With DFT (r2SCAN), we obtain for Sn5PbSiO8 (Imm2) (remark: doubtful: the cell and its end members may not have kept one structure) an energy of mixing from Sn6SiO8 and Pb6SiO8 in the F-43m structure of -10.07 meV/atom.